DFT results

compound, symmetry, system, functional, "distance from the Pd atom to its nearest neighbour, Sb (charge 0) [Å]", displacement of the Pd atom from the lattice site (charge 0) [Å], "distance from the Pd atom to its nearest neighbour, Sb (charge -1) [Å]", displacement of the Pd atom from the lattice site (charge -1) [Å], "distance from the Pd atom to its nearest neighbour, Sb (charge -2) [Å]", displacement of the Pd atom from the lattice site (charge -2) [Å]
ordered Ga0.5Al0.5Sb, P-4m2, "palladium on the aluminum site, an ordered alloy", DFT-HSE06, 2.59, 0.10, 2.59, 0.10, 2.57, 0.04